DFT results

| Crystal | Space group | Case | Method | Remark | Result | measured |
|---|---|---|---|---|---|---|
| Ca2Pt2Ge | No. 43 | neutral germanium vacancy defect, 30-atom simulation cell | r2SCAN meta-GGA | - | mean outward displacement of first-shell atoms from the defect site 0.006 Å; max. displacement of host atoms 0.112 Å | - |
| BaZrGeO5 | No. 15 | aluminum substituting for germanium, 1-in-4 replacement | r2SCANh | - | calculated largest spacing between adjacent energy levels near the Fermi level 3.299 eV; calculated energy separation between the highest filled and lowest empty states 1.937 eV; net spin magnetic moment per cell 1 μB; maximum local spin moment 0.724 μB | - |
| Cu2Sb-type manganese aluminum germanide | - | antimony substituting for germanium, 1-in-8 replacement | AM05 | - | mean density of states in a window of roughly ±0.4 eV centred on EF 0.559 states/eV per atom; spin polarization near EF -12.49 %; net spin magnetic moment per cell 17.63 μB; maximum local spin moment 2.295 μB | - |
| La2Ni3AuAs4 | No. 115 | neutral nickel-on-lanthanum antisite, 30-atom simulation cell | r2SCAN meta-GGA | - | mean outward displacement of first-shell atoms from the defect site -0.031 Å; max. displacement of host atoms 0.733 Å | - |
| Hf3Ti3Si4 | No. 38 | - | HSE06 hybrid DFT | doubtful: it includes the strain energy of another functional's geometry | energy of mixing ΔE_mix (reference states: Hf3Si2 and Ti3Si2, both in space group P4/mbm) 43.33 meV/atom | - |
| B-tantalum(V) oxide | - | neutral oxygen interstitial, 28-atom simulation cell | DFT (PBEsol) | - | calculated largest spacing between adjacent energy levels near the Fermi level 2.870 eV; calculated energy separation between the highest filled and lowest empty states 2.870 eV | undoped Ta2O5 (phase not stated): band gap 4.0 eV |
| ZrNbAlC | P-6m2 | (11-20) surface, 4.8 Å film | HSE06 hybrid DFT | doubtful: it includes the strain energy of another functional's geometry | E_surf 2.40 J m⁻² | - |
| LiZrCoGe | F-43m | neutral Ge-on-Li antisite, 32-atom cell, from the pure elements | DFT-LDA | doubtful | formation energy E_f 2.87 eV | - |
| BaYBi | No. 139 | - | r2SCAN meta-GGA | - | formation energy -0.87 eV atom⁻¹ | - |
| (110)-oriented Ti3Mo2Al surface | No. 123 | 9.1 Å thick | r2SCAN meta-GGA | - | mean density of states in a window of roughly ±0.2 eV centred on EF 1.087 states/eV per atom | - |
| (001)-oriented Ti3Zn2N surface | No. 213 | 8.4 Å thick | DFT-LDA | - | work function φ 3.79 eV | - |
| YNi4Cu8 | No. 12 | neutral interstitial hydrogen, relative to the pure elements, supercell of 26 atoms | r2SCAN meta-GGA | - | formation energy E_f 0.10 eV | - |
| (001)-oriented bct elemental tin surface | No. 139 | 21.9 Å thick | r2SCAN meta-GGA | - | mean density of states in a window of roughly ±0.2 eV centred on EF 0.524 states/eV per atom | - |
| Co2AgCu | No. 139 | - | r2SCAN meta-GGA | - | net spin moment 0.95 μ_B/atom | - |
| Nb2WMoSe8 | No. 156 | - | r2SCAN+rVV10 | - | mean density of states in a window of roughly ±0.4 eV centred on EF 0.379 states/eV per atom | - |
| Cd3Y3Au2Ag | No. 189 | - | rMS-RPBEl | - | mean density of states in a window of roughly ±0.4 eV centred on EF 0.647 states/eV per atom | - |
| Nb2WSi2 | No. 127 | - | r2SCAN+SOC | - | atomic volume 15.3 A^3/atom | - |
| rutile-type nickel difluoride | - | antimony substituting for nickel, 1-in-8 replacement | RS-DDH | - | calculated largest spacing between adjacent energy levels near the Fermi level 3.530 eV; net spin magnetic moment per cell 3 μB; maximum local spin moment 1.802 μB | undoped NiF2 (P42/mnm): band gap 9.0 eV |
| FeCo4Sb4 | No. 87 | - | SOGGA | doubtful: it includes the strain energy of another functional's geometry | energy of mixing ΔE_mix (reference states: Fe5Sb4 and Co5Sb4, both in space group I4/m) -39.65 meV/atom | - |
| NiTe2V2O10 | P-1 | neutral O vacancy (next to 1 Ni and 2 Te), 30-atom cell, from the pure elements | HSE06 hybrid DFT | doubtful: it includes the strain energy of another functional's geometry | formation energy E_f 2.85 eV | - |
| Ti4AlN3 MAX phase | - | calcium substituting for titanium (3-fold site), doped with 12.5% calcium | r2SCAN meta-GGA | doubtful: the moment doesn't fit the electron count, so bands are partly filled on this k-mesh | net spin magnetic moment per cell 0.765 μB; maximum local spin moment 0.199 μB | - |
| (100)-oriented BaSr2RhO5 surface | No. 71 | 7.6 Å thick | HSEsol | doubtful: this k-mesh is coarse for a metal | E_vac − E_CBM 2.69 eV | - |
| BaCuZn2 | No. 166 | neutral interstitial carbon, 32-atom simulation cell | HSE06 hybrid DFT | - | mean density of states in a window of roughly ±0.4 eV centred on EF 0.462 states/eV per atom | - |
| Y2RhAl4Ge2 | I4/mmm | (001) surface, 9.8 Å film | r2SCAN+rVV10 | - | mean density of states in a window of roughly ±0.2 eV centred on EF 0.596 states/eV per atom | - |